DFT results

- Al3PAsSb [#8]: GGA-PBEsol cell parameter a 13.52 Å, cell parameter along the b axis 4.080 Å, length of lattice vector c 5.761 Å
- CdMgSe2 [#156], I_{Se} center (next to 3 Cd and 1 Mg), 1 in 18: r²SCAN cell parameter a 4.316 Å, length of lattice vector c 7.027 Å, average distance from the impurity site to the 4 nearest atoms 3.007 Å, ΔV/V (per-atom volumes) 2.794 %
- AlAu2Mg [#194], Ga_{Al} center, 1 in 8: GGA-PBE cell parameter a 4.417 Å, length of lattice vector c 8.720 Å, average distance from the impurity site to the 6 nearest atoms 2.694 Å, ΔV/V (per-atom volumes) 0.260 %
- γ-copper monochloride: GGA-PBEsol cell parameter a 5.294 Å [lab value: a = 5.42 Å (ZnS type)]
- Ru3Pt [Pm-3m]: GGA-PBEsol cell parameter a 3.798 Å, density ρ 15.10 g cm⁻³, mean distance to the closest neighbouring atom 2.686 Å, min. internuclear distance 2.686 Å
- NiPdSi [#157]: GGA-PBE cell parameter a 6.130 Å, length of lattice vector c 3.534 Å
- KNaMg2As2 [Pmm2], Si substituting for As (site 2 of 2), under -1.5% of biaxial strain in the (100) plane, 1 in 8: GGA-PBEsol cell parameter a 4.387 Å, cell parameter along the b axis 4.495 Å, length of lattice vector c 7.353 Å, average distance from the impurity site to the 4 nearest atoms 2.708 Å, ΔV/V (per-atom volumes) 0.196 %
- Cr2PAs [Pmn21]: GGA-PBEsol cell parameter a 3.111 Å, cell parameter along the b axis 5.463 Å, length of lattice vector c 5.985 Å, density ρ 6.852 g cm⁻³, mean distance to the closest neighbouring atom 2.317 Å, min. internuclear distance 2.274 Å
- diamond (carbon), N_{C} center, 1 in 54: GGA-PBE cell parameter a 3.575 Å, average distance from the impurity site to the 4 nearest atoms 1.603 Å, ΔV/V (per-atom volumes) 0.369 %
- YNaC2O6 [#5], Ga_{C} center, 1 in 6: GGA-PBE cell parameter a 7.068 Å, cell parameter along the b axis 5.308 Å, length of lattice vector c 7.367 Å, average distance from the impurity site to the 3 nearest atoms 1.805 Å, ΔV/V (per-atom volumes) 5.509 %
- Be2Si2As3P [#6]: GGA-PBEsol cell parameter a 6.409 Å, cell parameter along the b axis 3.727 Å, length of lattice vector c 6.450 Å
- Cr3Si-type AuV3, Cd_{Au} center, 1 in 8: GGA-PBEsol cell parameter a 4.814 Å, average distance from the impurity site to the 12 nearest atoms 2.718 Å, ΔV/V (per-atom volumes) 0.530 %